compound & symmetry & functional & ΔEf [eV/atom] \\
\hline
C₅H₁₀N₂O₆ & P2₁ & r2SCAN+rVV10 & -0.72 \\